Compound, Space group, observed, Method, Result
KMoO₃(OH), P2₁/c, "KMoO3(OH) (triclinic, P-1): density = 3.27 g/cm³ (single crystal, X-ray density, X-ray diffraction)", DFT (r2SCAN), crystal density 3.05 g cm⁻³; E_coh 4.82 eV/atom
ScRhO3, R32, -, DFT (r2SCAN), crystal density 5.86 g cm⁻³; decomposition energy (negative if stable) 44 meV atom⁻¹; E_coh 5.93 eV/atom
MgNi₂F₆, P3̄1m, -, r2SCAN+U+rVV10, crystal density 4.40 g cm⁻³; decomposition energy (negative if stable) 26 meV atom⁻¹
KGd₂H₂S₂, R3̄m, -, DFT (r2SCAN), crystal density 4.92 g cm⁻³; decomposition energy (negative if stable) 30 meV atom⁻¹; E_coh 4.30 eV/atom; density of states at the Fermi level 0.12 per eV per atom
BaReO₃, P6₃/mmc, -, DFT (r2SCAN), crystal density 9.08 g cm⁻³; decomposition energy (negative if stable) 45 meV atom⁻¹; E_coh 5.93 eV/atom
CuNbO3, P-1, -, DFT (r2SCAN), crystal density 4.71 g cm⁻³; decomposition energy (negative if stable) 48 meV atom⁻¹; E_coh 5.90 eV/atom
Sb₂(TeO₆)(SO₄)₂, R3̄, -, DFT (r2SCAN), crystal density 4.65 g cm⁻³; decomposition energy (negative if stable) -38 meV atom⁻¹; E_coh 4.04 eV/atom
LiZn2Ta2F15, R-3c, -, DFT (r2SCAN), crystal density 4.78 g cm⁻³; decomposition energy (negative if stable) 32 meV atom⁻¹; E_coh 4.88 eV/atom